Simulation summary

| formula | symmetry | method | remark | formation energy [eV per atom] |
|---|---|---|---|---|
| ordered In0.75Ga0.25P | Pm, No. 6 | BEEF-vdW | doubtful: it includes the strain energy of another functional's geometry | -0.24 |
| Sc4Ga3Si5 | Cm | HSE06 | - | -0.47 |
| Ba1 Sr2 Y1 | P4/mmm, No. 123 | PBEsol | - | 0.15 |
| Si2 Ta1 Ti3 | Cmmm, No. 65 | SCAN | doubtful: it includes the strain energy of another functional's geometry | -0.53 |